DFT results

Crystal	Space group	Case	Functional	Remark	Computed band gap [eV]	experiment
MnPt2Zn8	Immm	-	r2SCAN+rVV10	not the ground state	0.00	-
Li2NbVS4	Amm2	-	PBEsol+DMFT	-	0.00	-
(1 0 0)-oriented SnSeTe surface	C2/m	5.8 Å thick film	PBEsol	-	0.00	-
Ti3Nb3C2As2	Cm	-	mBEEF	-	0.00	-
AuAg2In2	Fmm2	-	PBEsol	-	0.00	-
BaHfAu2Ga2	P-6m2	-	HISS+SOC	-	0.00	-
Y2Co2Ga	C2/c	-	PBEsol	-	0.00	-
La3Ag4Sn2Ge2	C2/m	-	HSE06	-	0.00	-
(1 0 0)-oriented MgVGe surface	P4/nmm	3.8 Å thick film	HSE06	-	0.00	-
PbSiGe16C2	Pm	-	HSE06	-	0.00	-
(0 1 0)-oriented LaSb2 surface	P21/c	7.3 Å thick film	HISS	-	0.00	bulk LaSb2 (Cmce): band gap 0 eV (a metal, no gap)
Sc6WSb2	P-62m	(10-10) surface, 19.6 Å film	HSE06	-	0.00	-
Mg6La2Ge3	-	(10-10) film, thickness ≈ 7 Å, indices referred to the ordered cell, Sn substituted for the outermost Ge	optB86b-vdW	-	0.00	-
Ti3Ir2CoInGaAl	Pm	-	LDA	-	0.00	-
GeBiTe3	P-31m	sheet, 2 ML	HSE06+D3(BJ)	-	1.24	-
Zr2N2O	C2/m	-	HSE06	-	2.96	-